[GGA-PBEsol] AlBaGeH [P3m1, No. 156], -2% biaxial strain in the (0001) plane: conduction-band effective mass = 0.27 m_0